Computed values

amorphous SiO2 with 4.1 OH per nm², reaction Ru(tmm)(CO)3 → Ru(tmm)(CO)2* + CO (Ru(tmm)(CO)3 = tricarbonyl(trimethylenemethane)ruthenium) at a full inhibitor layer of trimethoxy(propyl)silane (bound by Si(nPr)(OMe)3 + H* → SiC5H13O2* + CH4O; 2.8 per nm²), 1.45 nm² cell, gas at 10 Pa
functional: transition-state theory on ωB97M-V//r2SCAN+rVV10
remark: not checked against measurements; a structure isn't fully relaxed; from a constrained structure, not a true saddle; one patch of a glass that a learned potential made; the slab has a lower form; with estimated vibrations
common logarithm of the forward reaction rate coefficient (per second, from the adsorbed state) at 250 °C: -49.0

indium gallium zinc oxide (InGaZnO4) (space group #10), Zn antisite on the Ga site complexed with a Zn antisite on the Ga site, Ga and Zn ordered in rows, charge -1, spin 1/2, about Cs symmetry, nucleus: Ga with 5 O at 1.88 to 2.03 Å, 4.0 Å from the atom with the most spin, mean of 2 alike
functional: DFT-HSE06
remark: the isotropic part lacks core polarization
⁶⁹Ga A-tensor eigenvalue of least magnitude: -5.57 MHz
middle principal value of A(⁶⁹Ga) by magnitude: -6.92 MHz
principal value of A(⁶⁹Ga) with the greatest magnitude: -7.39 MHz